formula & symmetry & case & functional & electron affinity [eV] \\
\hline
BaSrZnP2 & Cmc21 & (100) surface, 8.5 Å film & LDA & 2.17 \\
Ge1 Si1(100) slab & C2 & 7.9 Å film, hydrogen-capped & GGA-PBEsol & 3.40 \\
NaGaAs & C2/m & (001) surface, 14.2 Å film & rVV10 & 2.91 \\
Au1 C2 Rb1(110) slab & P4/mmm & 15.8 Å film & SCAN & 2.76 \\
S2 Se1 Zn3(110) slab & Cmc21 & 3.8 Å film & HSE12s & 2.79 \\
trizinc diantimonide(100) slab & P-1 & 8.4 Å film & WC & 3.73 \\
Au1 Sb1 Sr1 Te3(010) slab & P21/m & 11.0 Å film & HSE & 3.71 \\
zinc-blende ZnPo(110) slab & - & 20.0 Å film & HSE & 4.13 \\